First-principles data

amorphous InGaZnO4 of low density (4.75 g/cm³), O atom (bonded to 2 In and 1 Ga; to 2 In and 2 Ga without the defect; 2.66 Å from the defect) at an O vacancy holding two H (charge +2; as one H on metal and a hydroxyl; the missing O was bonded to 1 In, 1 Ga and 1 Zn; nearest metals Ga at 1.8 Å, In at 2.1 Å, Zn at 2.6 Å, Ga at 3.1 Å and Zn at 3.8 Å)
functional: DFT-r2SCAN
remark: such values missed their lab check; a learned potential made the glass
quadrupole coupling C_Q of ¹⁷O: 4.96 MHz
field-gradient asymmetry η: 0.56